According to DFT (r2SCAN), CuIn7Se10 (space group P1) has a magnetic moment per atom of 0.00 μB/atom. At the DFT (PBEsol) level, VCrAlB2 (space group No. 63) shows a magnetic moment per atom of 0.00 μB/atom. At the hybrid DFT (HSE06) level, NaBi4Mg2O4F9 (space group No. 15) shows a magnetic moment per atom of 0.00 μB/atom. According to r2SCAN+rVV10, bismuth arsenate (space group No. 11) has a magnetic moment per atom of 0.00 μB/atom.